Calculated properties

Cu2HgSiSe2Te2 (space group Fmm2) / r2SCAN / E_form -0.2 eV per atom
Hf₂PbN (space group P6₃/mmc, #194) / r2SCAN / E_form -0.9 eV per atom
In₂AlP₂As (space group P3̄m1, #164) / optB86b-vdW / E_form -0.1 eV per atom
Ti₃Zn₂In (space group P4/mmm, #123) / r²SCAN+SOC / E_form -0.2 eV per atom
Cu₂AgSn₂ (space group P3̄m1, #164) / PBEsol / E_form 0.0 eV per atom
Sr2IrGe (space group R3m) / HSE06 (remark: doubtful: it includes the strain energy of another functional's geometry) / E_form -0.5 eV per atom
Ba₃In₃Ge₂SbO₁₄ (space group P321, #150) / r2SCAN / E_form -2.2 eV per atom
HfWPt4 (space group Pmmm) / PBEsol / E_form -0.7 eV per atom
NaLaSe₂ (space group P3̄m1, #164) / PBEsol / E_form -1.7 eV per atom
ordered Hg₀.₂₅Zn₀.₇₅S₀.₇₅Te₀.₂₅ (space group P3m1, #156) / LDA / E_form -0.5 eV per atom
RbSiH₂ (space group C2, #5) / LDA / E_form -0.2 eV per atom
ZrSnPt₆ (space group Fm3̄m, #225) / TPSS (remark: doubtful: it includes the strain energy of another functional's geometry) / E_form -0.7 eV per atom
RbAg2RhF6 (space group R-3) / MS2 (remark: doubtful: it includes the strain energy of another functional's geometry) / E_form -1.6 eV per atom
VB₃ (space group R3̄m, #166) / r2SCAN / E_form -0.4 eV per atom
CuBi₂VO₆ (space group C2/m, #12) / PBEsol / E_form -1.4 eV per atom
AgScS₂ (space group P3m1, #156) / RPA@r²SCAN / E_form -1.5 eV per atom